Ti2TaNb2B6 [Cmmm] / r2SCAN / bulk resistivity times mean free path along the axis where the product is largest: 30.2 ×10⁻¹⁶ Ω m²